First-principles data

When LiLuS2 (space group R-3m) is calculated with DD-r²SCANH with spin-orbit coupling, the excess of the least direct gap over the band gap by DD-r2SCANH is 1.28 eV.
When B2Be5F16 (space group C2) is calculated with DD-r²SCANH, the excess of the least direct gap over the band gap by DD-r2SCANH is 0.01 eV.